Simulation summary

Crystal & Space group & System & Functional & Nearest-neighbor Sn-Se distance (charge state +1) [angstrom] & tin displacement from the lattice site in the +1 charge state [angstrom] & Nearest-neighbor Sn-Se distance (charge state -1) [angstrom] & tin displacement from the lattice site in the -1 charge state [angstrom] \\
\hline
orthorhombic Sb2Se3 & Pnma & Sn on Sb's site, on the 4c site with 5 Se neighbours at a mean 2.84 Å & HSE06 & 2.52 & 0.56 & 2.72 & 0.22 \\